Simulation summary

| crystal | symmetry | functional | result |
|---|---|---|---|
| Mg$_2$RhB$_6$ | #55 | DFT-r2SCAN | states at the Fermi level per eV per atom of its element (Rh 4d) 0.15; states at the Fermi level per eV per atom of its element (B 2p) 0.069 |
| Ti$_2$PtCu | #139 | DFT-r2SCAN | states at the Fermi level per eV per atom of its element (Ti 3d) 1.10; states at the Fermi level per eV per atom of its element (Pt 5d) 0.42; states at the Fermi level per eV per atom of its element (Cu 3d) 0.21 |
| Au4Ga2Sn | R-3m | DFT-r2SCAN | states at the Fermi level per eV per atom of its element (Au 5d) 0.10; states at the Fermi level per eV per atom of its element (Ga 4s) 0.12; states at the Fermi level per eV per atom of its element (Ga 4p) 0.39; states at the Fermi level per eV per atom of its element (Sn 5s) 0.10; states at the Fermi level per eV per atom of its element (Sn 5p) 0.62 |
| La12RhIr6 | R-3 | DFT-r2SCAN | states at the Fermi level per eV per atom of its element (La 5d) 0.72; states at the Fermi level per eV per atom of its element (La 4f) 0.058; states at the Fermi level per eV per atom of its element (Rh 4d) 0.076; states at the Fermi level per eV per atom of its element (Ir 5d) 0.11 |